Simulation summary

Within r2SCAN+rVV10, Co on W's site in free-standing monolayer 2H-WSe2 (remark: not checked against measurements) is found to have a defect formation energy in the neutral charge state, with chemical potentials set by hcp Co and bcc W of 3.15 eV.
Y-for-Mo substitution in a freestanding 2H-phase MoS2 monolayer was studied in r2SCAN+rVV10 (remark: not checked against measurements), where its defect formation energy in the neutral charge state, with chemical potentials set by hcp Y and bcc Mo equals 0.93 eV.